Simulation summary

formula	space group	system	experiment	functional	remark	result
Mo0.25W0.75Te2 on BiOBr	-	-	-	r2SCAN+rVV10 with HSE06 band edges	unreliable, as it has next to no gap	electron barrier from the lower sheet into the upper 1.249 eV
tetragonal Ba2PbO4(001) deposited on hexagonal BN(0001)	-	-	-	r2SCAN+rVV10	-	work of separation 0.40 J/m²; shortest distance across 2.92 Å; interface dipole -0.09 eV
rhombohedral LiPb(11-20) deposited on cubic GaN(110)	-	-	-	r2SCAN+rVV10	this method failed a lab check: work of separation	work of separation 1.33 J/m²
V3Ba deposited on HfO2	-	-	-	r²SCAN	a learned potential made the glass; this method failed a lab check: effective work function on HfO₂	effective work function 3.371 eV
2D heterostructure MoSe2/GaS	-	-	-	HSE06 with r2SCAN's spin-orbit shift	-	theoretical lower sheet's gap 3.297 eV; theoretical upper sheet's gap 1.795 eV
S-doped CoSi2/Si(001) interface with a half-filled Co plane (S on Si site)	-	1.69×10¹⁴ per cm²	-	r²SCAN	another sort of site lies lower; a lone dopant may differ; an idealized interface; this method failed its lab check	electron barrier 0.56 eV; hole barrier 0.22 eV
Fddd TiGe2(111) on P4/nmm LaCuOSe(102)	-	-	-	r2SCAN+rVV10 with HSE06 band edges	this method failed a lab check: a barrier's change between two metals on one substrate	electron barrier 1.87 eV; hole barrier 0.75 eV
cubic RuAl(100)/half-Heusler ThNiSn(100)	-	-	-	r2SCAN+rVV10 with HSE06 band edges	this method failed a lab check: a barrier's change between two metals on one substrate	electron barrier 0.08 eV; hole barrier 0.15 eV
AlN	P63mc	-	AlN (2H wurtzite, P63mc): band gap = 6.3 eV (direct)	r2SCAN+rVV10	-	theoretical band gap 4.9 eV
In in place of Si at the interface of ZrSi2(010) on Si(001)	-	1.69×10¹⁴ per cm²	-	HSE06	an idealized interface; the same calculation in r2SCAN failed its lab check	shift of the electron barrier (doped less clean) 0.05 eV
Zn0.625Mg0.375O/ZnO heterostructure, (0001) orientation, at the in-plane lattice constant of Zn0.625Mg0.375O	-	-	-	HSE06 + SOC	this method failed a lab check: barrier for holes	hole barrier from the first layer into the second -0.333 eV
Pbam Bi2Al4O9(001) on C2/c Bi2Se3O10(100)	-	-	-	r2SCAN+rVV10 with HSE06 band edges	-	valence offset (film less substrate) 0.95 eV
Os(0001) on Ti-ended PbTiO3(100) (tetragonal perovskite structure)	-	-	-	r2SCAN+rVV10 with HSE06 band edges	-	electron barrier 0.62 eV
tetragonal Pt2Si(100) deposited on tetragonal Cu2ZnGeS4(110)	-	-	-	r2SCAN+rVV10	-	shortest distance across 2.33 Å; interface dipole -0.23 eV
Ru3Ir deposited on HfO2	-	-	-	r²SCAN	a learned potential made the glass	work function of the parted electrode 4.547 eV; unrelaxed work of separation 2.120 J/m²
tetragonal Fe2B(101) deposited on hexagonal YSi2(10-10)	-	-	-	r2SCAN+rVV10	-	work of separation 3.76 J/m²; shortest distance across 2.09 Å; contact potential -0.34 eV
anti-ThCr2Si2-type Gd2BiO2(101)/HfO2(010) (Pbca)	-	-	-	r2SCAN+rVV10 with HSE06 band edges	this method failed a lab check: a barrier's change between two metals on one substrate; 4f levels left out	electron barrier 0.85 eV; hole barrier 5.16 eV
NiSi2/GaN(000-1)	-	-	-	r2SCAN with HSE06 band edges	this method failed its lab check	electron barrier -0.09 eV; hole barrier 3.24 eV
NiTi deposited on ZrO2	-	-	-	r2SCAN with HSE06 band edges	a learned potential made the glass; doubtful	hole barrier 4.048 eV
MoSe2 on GeH	-	-	-	HSE06 with r2SCAN's spin-orbit shift	-	theoretical lower sheet's gap 1.952 eV; theoretical upper sheet's gap 1.795 eV
crystalline Hf3ZrN4 deposited on Al2O3, interfacial oxygen 7 nm⁻²	-	-	-	r²SCAN	a learned potential made the glass; this method failed its lab check	effective work function 4.408 eV
Hf3Pb on amorphous HfO2	-	-	-	r2SCAN with HSE06 band edges	a learned potential made the glass; doubtful	hole barrier 4.369 eV
orthorhombic SrBi2Ta2O9(100) deposited on B3 BeTe(100)	-	-	-	r2SCAN+rVV10	-	work of separation 1.71 J/m²; shortest distance across 1.55 Å; interface dipole -1.07 eV
SrVO3/3C-SiC(001)	-	-	-	r²SCAN	-	interface energy -1.25 J/m²
chalcopyrite CaGeN2(001) deposited on cubic BaO(100)	-	-	-	r2SCAN+rVV10	-	work of separation 1.68 J/m²; shortest distance across 1.90 Å; interface dipole 2.22 eV
cubic ZnTe(100) deposited on tetragonal CdSnP2(100), coincidence cell 3	-	-	-	r2SCAN+rVV10	-	work of separation 1.68 J/m²; shortest distance across 2.32 Å; interface dipole 1.21 eV
CsCl-type ErMg(110) deposited on rhombohedral Bi3Se4(0001)	-	-	-	r2SCAN+rVV10	-	work of separation 2.65 J/m²; shortest distance across 2.52 Å; contact potential -0.90 eV
Mg/InAlP2(001)	-	-	-	r²SCAN	-	interface energy -0.11 J/m²
Dy0.7Ta0.3O1.54N0.17/GaAs interface	-	-	-	r²SCAN	a learned potential made the glass; this method failed its lab check	insulator density 8.126 g/cm³; insulator's optical permittivity 4.046
SrVO3/AlAs(001)	-	-	-	r²SCAN	-	interface energy -1.68 J/m²
Fm-3m Ir(100) on I4/mmm K2UO4(001)	-	-	-	r2SCAN+rVV10 with HSE06 band edges	this method failed a lab check: a barrier's change between two metals on one substrate	electron barrier 1.98 eV; hole barrier 1.30 eV
crystalline Mo3TaN4 deposited on ZrO2, interfacial oxygen 2 nm⁻²	-	-	-	r²SCAN	a learned potential made the glass	work function of the parted electrode 4.887 eV; unrelaxed work of separation 3.719 J/m²